antiperovskite Pr3InN (Pm-3m) was studied in r2SCAN+rVV10, where its field gradient Vzz (In) equals 0.00 ×10²¹ V/m² and its field gradient Vzz (N) equals 0.00 ×10²¹ V/m². Within r2SCAN, Ba2Ru2Ge2N (C2/m) is found to have a permittivity at 633 nm (ε1) of 1.1 and a permittivity at 633 nm (ε2) of 12. CuSnF6 (copper tin fluoride) (P-1, #2) was studied in r2SCAN shifted to the HSE06 gap, where its onset of direct absorption at 1 per μm equals 4.70 eV, its calculated onset above band gap equals 0.10 eV, its onset of direct absorption at 10 per μm equals 4.70 eV, its direct absorption at 589 nm equals 0.00 per μm and its efficiency of an ideal solar cell 0.5 μm thick by direct absorption equals 0.0 %. YInSe2 (yttrium indium selenide) (R-3m, #166) was studied in r2SCAN+rVV10, where its energy above hull equals 33 meV/atom, its cohesive energy equals 4.60 eV/atom and its density equals 5.36 g/cm³. NaBa2YTe4 (P2/m) was studied in r2SCAN + spin-orbit coupling, where its r2SCAN gap with the coupling equals 0.92 eV. Within r2SCAN+rVV10, BaCaHgSb2 (barium calcium mercury antimonide) (Cmc2_1, #36) is found to have a formation energy of -1.00 eV/atom. Within r2SCAN, Hf6PtSb2 (hafnium platinum antimonide) (P-62m, #189) is found to have an electrons per atom (filled shells, Hf 5d) of 3.1, a band centre from the Fermi level (filled shells, Hf 5d) of -2.14 eV, an electrons per atom (filled shells, Pt 5d) of 8.7, a band centre from the Fermi level (filled shells, Pt 5d) of -4.69 eV, an electrons per atom (filled shells, Sb 5s) of 1.4 and a band centre from the Fermi level (filled shells, Sb 5s) of -10.65 eV. Within r2SCAN, Cu1 Hf1 In1 S1 Te2 (Cmcm, #63) is found to have a nearest neighbours (Cu–S) of 2.32 Å, a nearest neighbours (Cu–Te) of 2.59 Å, a nearest neighbours (Hf–S) of 2.64 Å and a nearest neighbours (In–S) of 3.19 Å. F6 Hg3 O2 V1 (C2/m, #12) was studied in r2SCAN+U+rVV10, where its mean spins with what they induce (V) equals 1 μB. brownmillerite Sr2Fe2O5 (Ima2, #46) was studied in r2SCAN+U, where its electron mass (along a) equals 10 m_e, its electron mass (along c) equals 11 m_e and its electron mass (along b) equals 42 m_e. Within r2SCAN, Cs2RbVO4 (P21/m) is found to have a r2SCAN gap without the coupling of 4.33 eV. Within r2SCAN, the Ba-Zn-Al-Sn compound Ba2Zn4Al3Sn (P-4m2, #115) is found to have a unscreened plasma energy of free electrons of 4.72 eV, a least unscreened plasma energy over polarisations of 3.58 eV, a lowest plasmon of 11.21 eV, a plasmonic quality −ε1/ε2 at 633 nm of 0.17, a sunlight absorbed by an opaque piece of 39 % and a daylight through a 10 nm film of 24 %. Within r2SCAN, the Fe-Ni compound Fe3Ni (P2/m, #10) is found to have an elastic constant (C46) of -33.7 GPa. Within r2SCAN shifted to the HSE06 gap, Ag1 Li1 O2 Pr2 Se2 (P-4m2, #115) (remark: 4f levels left out) is found to have an onset of direct absorption at 1 per μm of 2.89 eV, a calculated onset above band gap of 0.04 eV, an onset of direct absorption at 10 per μm of 3.69 eV, a direct absorption at 589 nm of 0.00 per μm and an efficiency of an ideal solar cell 0.5 μm thick by direct absorption of 5.7 %. CeSe2Cl2 (C2/m) was studied in r2SCAN+rVV10, where its hole mass (along [101]) equals 0.89 m_e and its hole mass (along [10−1]) equals 8.2 m_e. cubic double perovskite Sr2MnWO6 (Fm-3m) was studied in r2SCAN+U, where its calculated band gap equals 1.90 eV.